Computed values

We ran GGA-PBEsol on wurtzite AlN co-doped with Ti on 2.08% of cation sites and C on 2.08% of anion sites (stress-free, one quasi-random Al47TiCN47 cell) and found that its longitudinal sound speed along c at open circuit is 10.67 km/s.